Simulation summary

compound  symmetry  case  theory  remark  result
RhSi  Pnma  W on Rh's site  r2SCAN  -  Bader charge on W 0.37 e; atomic magnetic moment of tungsten 0.53 μ_B; relaxation volume 3.8 Å³; closest W-Si contact 2.48 Å; closest W-Rh contact 2.82 Å
an extra W atom in amorphous Si3N4  -  charge +3, mean over cells' lowest sites  r2SCAN  a learned potential made the glass; the guest binds to a flaw of the glass in some cells  Bader charge on the W atom 1.85 e; total magnetic moment 1 μ_B